## Al2TeSSe [Cc]
DFT-LDA results
CBM effective mass: 0.33 mₑ

## V2CdCl6 [C2/m]
r²SCAN+rVV10 results
remark: not the ground state
CBM effective mass: 0.58 mₑ